Calculated properties

crystal	case	method	remark	result
gaseous ZrF2Cl	name: chlorodifluorozirconium	G0W0@ωB97X-D3(BJ)//ωB97X-D3(BJ)	not checked against measurements	binding energy of occupied level 1, counted from the highest, with levels of like energy grouped 8.1 eV; binding energy of occupied level 2, counted from the highest, with levels of like energy grouped 12.4 eV; binding energy of occupied level 3, counted from the highest, with levels of like energy grouped 13.1 eV; binding energy of occupied level 4, counted from the highest, with levels of like energy grouped 15.1 eV; binding energy of occupied level 5, counted from the highest, with levels of like energy grouped 15.4 eV; binding energy of occupied level 6, counted from the highest, with levels of like energy grouped 16.0 eV
gaseous WS	name: tungsten monosulfide	G0W0@ωB97X-D3(BJ)//ωB97X-D3(BJ)	not checked against measurements; a ground state's spin is unsure	binding energy of occupied level 1, counted from the highest, with levels of like energy grouped 7.0 eV; binding energy of occupied level 2, counted from the highest, with levels of like energy grouped 8.3 eV; binding energy of occupied level 3, counted from the highest, with levels of like energy grouped 8.6 eV; binding energy of occupied level 4, counted from the highest, with levels of like energy grouped 10.8 eV; binding energy of occupied level 5, counted from the highest, with levels of like energy grouped 10.9 eV; binding energy of occupied level 6, counted from the highest, with levels of like energy grouped 11.8 eV
gaseous Cd(OH)2	name: dihydroxocadmium	G0W0@ωB97X-D3(BJ)//ωB97X-D3(BJ)	-	binding energy of occupied level 1, counted from the highest, with levels of like energy grouped 10.8 eV
gaseous ZrF2(NMe2)	name: (dimethylamido)difluorozirconium	G0W0@ωB97X-D3(BJ)//ωB97X-D3(BJ)	not checked against measurements	binding energy of occupied level 1, counted from the highest, with levels of like energy grouped 6.9 eV; binding energy of occupied level 2, counted from the highest, with levels of like energy grouped 9.2 eV; binding energy of occupied level 3, counted from the highest, with levels of like energy grouped 11.7 eV; binding energy of occupied level 4, counted from the highest, with levels of like energy grouped 13.6 eV; binding energy of occupied level 5, counted from the highest, with levels of like energy grouped 14.1 eV; binding energy of occupied level 6, counted from the highest, with levels of like energy grouped 14.4 eV